We ran SCAN on GaCd₂CuSe₄ (space group I4̄) (remark: doubtful: it includes the strain energy of another functional's geometry) and found that its formation energy from the elements is -0.59 eV atom⁻¹.